DFT results

formula	space group	case	method	remark	result
wurtzite AlN	P63mc	Li on Al's site next to Ti on Al's site, charge +1, spin 1, about C1 symmetry, nucleus: N with 3 Al at 1.89 to 1.92 Å and 1 Li at 2.16 Å, with the most spin	r2SCAN on HSE06 geometries	the ground state is unsure; in a test radical the isotropic part was over 25% off the all-electron value	¹⁴N isotropic hyperfine coupling constant 20.1 MHz; ¹⁴N dipolar HFCC A_dip (A∥ = A_iso + 2A_dip) 16.5 MHz
wurtzite GaN	P6_3mc, No. 186	complex of B replacing Ga and Li replacing Ga (B_Ga–Li_Ga), charge -1, spin 1/2, about C1 symmetry, nucleus: N with 1 B at 1.65 Å and 3 Ga at 2.00 to 2.01 Å, 2.51 Å from the atom with the most spin	DD-PBE0 on HSE06 geometries	-	¹⁴N isotropic hyperfine coupling constant 15.0 MHz; ¹⁴N dipolar HFCC A_dip (A∥ = A_iso + 2A_dip) 4.22 MHz; ¹⁴N nuclear quadrupole coupling constant 0.89 MHz; Voronoi spin population of the atom 0.079 electrons
h-BN	-	Be replacing B (Be_B), at the measured lattice, charge 0, spin 1/2, about C2v symmetry, nucleus: N with 2 B at 1.41 Å and 1 Be at 1.54 Å, 2.69 Å from the atom with the most spin, mean of 2 alike	hybrid DFT (HSE06)	-	¹⁴N isotropic hyperfine coupling constant 1.68 MHz; ¹⁴N dipolar HFCC A_dip (A∥ = A_iso + 2A_dip) 2.71 MHz; ¹⁴N nuclear quadrupole coupling constant -2.25 MHz; EFG asymmetry parameter η 0.52; Voronoi spin population of the atom 0.054 electrons; s-orbital spin population in the atom's PAW sphere 0.001 electrons
beta-Si3N4	-	complex of Al replacing Si and Mg replacing Si (Al_Si–Mg_Si), charge 0, spin 1/2, about C1 symmetry, nucleus: N with 2 Si at 1.73 Å and 1 Mg at 2.05 Å, with the most spin	hybrid DFT (HSE06)	-	¹⁴N isotropic hyperfine coupling constant 21.8 MHz; ¹⁴N dipolar HFCC A_dip (A∥ = A_iso + 2A_dip) 33.7 MHz; ¹⁴N nuclear quadrupole coupling constant 4.37 MHz; EFG asymmetry parameter η 0.67; Voronoi spin population of the atom 0.709 electrons; s-orbital spin population in the atom's PAW sphere 0.017 electrons